Formula  System  Theory  Remark  Bond length Ti-H [Å]  Shortest bond length Ti-Si [Å]  Longest bond length Ti-Si [Å]  Bond length Ti-Ge (to the adsorbate) [Å]
clean C54-TiSi2(001)  surface Ti atom (bonded to H and 8 Si, and to Ge of the adsorbate; level with the adsorbate-free surface's top heavy atom) beside reacted GeH4 (split into GeH3 (on Si and Ti) and H (on Si and Ti)), 0.64 nm⁻² coverage  r²SCAN+rVV10  the thin slab distorts; the surface is metastable, as it has a lower form; other products may be lower  1.98  2.54  2.84  2.78